DFT results

| formula | system | theory | remark | result |
|---|---|---|---|---|
| amorphous phase of InGaZnO4 (270 K/ps quench) | O atom (bonded to 4 In; to 3 In without the defect; 2.78 Å from the defect) at an O vacancy holding two H (charge 0; as two H on metals; the missing O was bonded to 1 In, 1 Ga and 2 Zn; nearest metals Ga at 1.8 Å, Zn at 2.0 Å, In at 2.2 Å, Zn at 2.3 Å and In at 3.6 Å) | LAK on r2SCAN geometries | such values missed their lab check; a learned potential made the glass | ¹⁷O quadrupolar coupling constant C_Q 2.90 MHz |
| a-In–Ga–Zn–O with cation ratio In:Ga:Zn = 2:2:1 | O atom (bonded to 3 In and 1 Ga; to 2 In and 1 Ga without the defect; 2.71 Å from the defect) at interstitial H (charge -1; as H on metal; nearest metals In at 1.9 Å, In at 2.0 Å, Ga at 2.8 Å, Ga at 3.0 Å and In at 3.3 Å) | LAK on r2SCAN geometries | such values missed their lab check; a learned potential made the glass; usually not the lowest form at this charge | ¹⁷O quadrupolar coupling constant C_Q -2.11 MHz |
| a-In–Ga–Zn–O with cation ratio In:Ga:Zn = 1:2:1 | O atom (bonded to 2 Ga and 1 Zn at 1.82 to 2.00 Å), defect-free, quenched sample 4 | r2SCAN meta-GGA | such values missed their lab check; a learned potential made the glass | ¹⁷O quadrupolar coupling constant C_Q 5.22 MHz; EFG tensor asymmetry 0.70 |
| a-In–Ga–Zn–O with cation ratio In:Ga:Zn = 1:1:2 | O atom (bonded to 1 Ga and 2 Zn at 1.83 to 1.97 Å), defect-free, quenched sample 2 | LAK on r2SCAN geometries | such values missed their lab check; a learned potential made the glass | ¹⁷O quadrupolar coupling constant C_Q 4.72 MHz |
| a-InGaO (In:Ga = 3:1) | O atom (bonded to 3 In and 1 Ga; to 3 In without the defect; 3.04 Å from the defect) at an O vacancy holding one H (charge -1; as H on metal; the missing O was bonded to 3 In and 1 Ga; nearest metals In at 2.1 Å, Ga at 2.2 Å, In at 2.5 Å, In at 2.7 Å and In at 3.7 Å) | HSE06 on r2SCAN geometries | such values missed their lab check; a learned potential made the glass; it may ionize in a larger cell; metals trap two of the electrons, and in HSE06 such forms are almost never as stable as charge +1 | ¹⁷O quadrupolar coupling constant C_Q -3.18 MHz |